Crystal	Space group	System	Theory	Remark	Substitution energy E_sub [eV]
intermetallic LaPt4Ag	F-43m	substitutional Cd impurity at the Ag site, 1 out of 4	HSE06	-	-0.85
ZrS2I2	-	substitutional As impurity at the S site (site 2 of 2) in a sheet, 1 out of 12	PET-OMat-S (machine-learned potential)	-	1.37
Pb5Ge3O11	P3	substitutional Bi impurity at the Pb site (site 7 of 9), 1 out of 15	LDA	doubtful	1.35
Ge3Si11C2	P1	substitutional B impurity at the C site (next to 4 Si), 1 out of 4	r2SCAN	-	-0.90
Ga2GeO5	Pnnm	substitutional Fe impurity at the Ge site, 1 out of 4	PBEsol	-	2.71
Cu3AsS4	P-43m	substitutional Co impurity at the Cu site, 1 out of 12	LDA	doubtful: it includes the strain energy of another functional's geometry	0.14
Rb2NbSeCl5	I4mm	W substituting for Nb, 1 in 4	LDA	doubtful: it includes the strain energy of another functional's geometry	2.18
Ga5Al3P3As5	P3m1	substitutional In impurity at the Ga site (site 1 of 5), 1 out of 15	LDA	doubtful: it includes the strain energy of another functional's geometry	0.23
intermetallic Ti3Sn	Pm-3m	substitutional Sb impurity at the Sn site, 1 out of 8	r2SCAN+SOC	-	-0.35
Ge3Si	P3m1	substitutional P impurity at the Si site (site 1 of 4), 1 out of 12	r2SCAN+rVV10	doubtful: it includes the strain energy of another functional's geometry	0.46
intermetallic Y2Pt3Cu	P6_3/mmc	substitutional La impurity at the Y site, 1 out of 12	PBEsol	-	0.38
Ti2ZnN MAX phase	-	substitutional Ni impurity at the Zn site, 1 out of 8	PBEsol	-	0.59
SiSn	P1	substitutional N impurity at the Sn site (next to 2 Si and 2 Sn), 1 out of 16	PBEsol	-	0.00
NiAs-type TiSe	-	substitutional Cr impurity at the Ti site, 1 out of 18	r2SCAN	doubtful: the cells may be in different spin or electronic states, so their differences needn't come from the stated change	0.44
GaAl3Sb4	P3m1	Ge substituting for Ga, 1 in 4	PBEsol	-	0.89
BaTiV2O8 (barium titanium vanadium oxide)	P-3m1	substitutional Br impurity at the O site (1-fold site), 1 out of 24	PBEsol	doubtful: the cell isn't fully relaxed	1.95
intermetallic Y2Pd4CuGa3	C222	substitutional Ni impurity at the Pd site (site 2 of 3), 1 out of 12	HSE06	-	0.95
Mg3Cd3Zn2Se8 (magnesium cadmium zinc selenide)	P-4	substitutional Sb impurity at the Cd site (site 2 of 2), 1 out of 6	HSE06	doubtful: it includes the strain energy of another functional's geometry	3.31
RbTl2InBr4 (rubidium thallium indium bromide)	P2/m	substitutional Hg impurity at the Tl site (site 1 of 2), 1 out of 8	HSE06	doubtful: it includes the strain energy of another functional's geometry	1.74
intermetallic RbKAuBi	Ama2	substitutional Te impurity at the Bi site, 1 out of 8	PET-OMat-S (machine-learned potential)	-	-0.79
Ta2Pt2Se5Te3	P3m1	substitutional Br impurity at the Se site (site 5 of 5), 1 out of 20	HSE06+D3(BJ)	-	0.42
Cd3ZnSSe3	Amm2	Cu substituting for Zn, 1 in 4	BEEF-vdW	doubtful: it includes the strain energy of another functional's geometry	1.68
HfN (hafnium nitride)	P6_3/mmc	substitutional O impurity at the N site, 1 out of 24	PBEsol	-	-1.35
Ba3In2O5Se	P4/mmm	P substituting for Se, 1 in 4	r2SCAN	-	3.21
rutile RuO2	-	substitutional F impurity at the O site, 1 out of 16	PBEsol	-	-0.33
TaPt2Se5Te	Cm	Sb substituting for Te, 1 in 6	rev-vdW-DF2	doubtful: it includes the strain energy of another functional's geometry	0.52
BeHg6Te7	R3	Cd substituting for Hg (site 1 of 2), 1 in 12	HSE06	doubtful: it includes the strain energy of another functional's geometry	-0.61
Hf5S2Se6Te2	P3m1	substitutional P impurity at the Te site (site 1 of 2), 1 out of 6	rVV10	-	0.79
CsNa2As (cesium sodium arsenide)	Pmmn	substitutional Li impurity at the Na site, 1 out of 16	PET-OMat-S (machine-learned potential)	-	-0.20
Cd2P3I	C2/c	substitutional Br impurity at the I site, 1 out of 6	PET-MAD-S 1.6+D3(BJ) (machine-learned potential)	-	-0.44
Ca2AgSi3 (calcium silver silicide)	Fmmm	substitutional Pt impurity at the Ag site, 1 out of 4	LDA	doubtful: it includes the strain energy of another functional's geometry	-1.79
kesterite-type Cu2ZnSnS4	-	substitutional Re impurity at the Cu site (site 2 of 2), 1 out of 8	PBEsol	-	3.06